{"compound": "rhombohedral CuCo₃MoTa", "space_group": "#160", "method": "r²SCAN", "E_form [eV/atom]": 0.00}
{"compound": "MnNi6Hg", "space_group": "P4/mmm", "method": "r²SCAN", "E_form [eV/atom]": 0.03}
{"compound": "cubic LuAgRb₂F₆", "space_group": "#225", "method": "SCAN+rVV10", "E_form [eV/atom]": -3.18}
{"compound": "FeCo4Pt6Zn", "space_group": "Pmm2", "method": "HSE", "remark": "doubtful: the cell isn't fully relaxed", "E_form [eV/atom]": -0.56}